According to HSE, Sn5GeSi3C (space group Cm) has a V/N of 24.8 Å³ per atom. At the r2SCANh level, Y2In2GaN5 (space group R-3m) (-1.5% biaxial strain in the (10-10) plane) shows a V/N of 12.4 Å³ per atom. According to MACE-MPA-0 (machine-learned potential), Hf$_2$ZrTiN$_4$ (space group Pmmm) has a B$_0$ of 271 GPa. According to r2SCAN+D3(BJ)-ATM, Ag$_2$CdI$_4$ (space group P$\bar{4}$2m) has a theoretical E$_g$ of 2.20 eV. According to GGA-PBEsol, Cd$_7$S$_4$Se$_3$ (space group R3m) has a θ$_D$ from elastic constants of 200.2 K. According to TM, Li$_4$ZnN$_2$ (space group R$\bar{3}$m) has a V/N of 10.1 Å³ per atom. At the HSE level, Al3NP2 (space group P3m1) shows a cell length a of 3.605 Å, a unit cell dimension c of 8.961 Å, a mass density of 2.583 g/cm^3, a mean nearest-neighbour distance of 2.127 Å, a minimum distance from Al to its nearest neighbors of 1.887 Å and a maximum first-shell bond length around aluminum of 2.348 Å. At the GGA-PBEsol level, Al6PAs4Sb (space group P3m1) shows a V/N of 23.4 Å³ per atom.